## Li2SrSiTe4 (I-42m)
r2SCAN meta-GGA results
elastic shear modulus: 15 GPa
Young's modulus E: 38 GPa

## La4Cu2O (I4/mmm)
r2SCAN meta-GGA results
elastic shear modulus: 23 GPa
Young's modulus E: 60 GPa